Calculations on Cu2HfRuS5 (space group P1, triclinic) (treated as non-magnetic) with r2SCAN+rVV10 yield a density ρ of 5.95 g/cc and a D(EF) of 0.433 per eV per atom.